Formula & Space group & System & Functional & Remark & Formation energy [eV] \\
\hline
monoclinic TiNb4TaC3 & Cm, No. 8 & neutral Vac_Ta, 36-atom supercell, referenced to the pure elements & BLYP & doubtful: it includes the strain energy of another functional's geometry & 4.08 \\
tetragonal TlAgI2 & I4/mcm, No. 140 & neutral Vac_Tl, 32-atom supercell, referenced to the pure elements & GGA-PBEsol & - & 1.47 \\